First-principles data

| crystal | symmetry | system | method | result |
|---|---|---|---|---|
| CdZn2BiSb | P-3m1 | -0.5% biaxial strain in the (0001) plane | HSE06 | DOS within ~0.2 eV of E_F 0.230 states/eV per atom |
| Cu4NiCd | P4/mmm | lattice fixed to that of Pt4NiCd | LDA | DOS within ~0.2 eV of E_F 0.443 states/eV per atom |
| ordered Mg0.5Cd0.5Se | P4/mmm | - | AM05 | DOS within ~0.2 eV of E_F 0.154 states/eV per atom; average band velocity magnitude at E_F 3.293 10⁵ m/s |
| V2CrC6 | P6/mmm | lattice fixed to that of V2CrB6 | TM | DOS within ~0.2 eV of E_F 0.704 states/eV per atom; spin polarisation of the electronic states near the Fermi level 28.80 %; largest on-site spin moment 1.772 μ_B |
| LiCuAg3Zn4 | Imm2 | - | HISS | DOS within ~0.2 eV of E_F 0.217 states/eV per atom |
| tetragonal YC2 | I4/mmm | +5.4% shear strain between [100] and [001] | MN15-L | DOS within ~0.2 eV of E_F 0.249 states/eV per atom; average band velocity magnitude at E_F 9.486 10⁵ m/s |
| PdCo3 | P63/mmc | spin-parallel state | r2SCAN | DOS within ~0.2 eV of E_F 0.543 states/eV per atom; spin polarisation of the electronic states near the Fermi level -53.44 %; largest on-site spin moment 2.045 μ_B |
| Ir2NiAg3 | C2/m | - | r2SCAN+rVV10 | DOS within ~0.2 eV of E_F 1.123 states/eV per atom |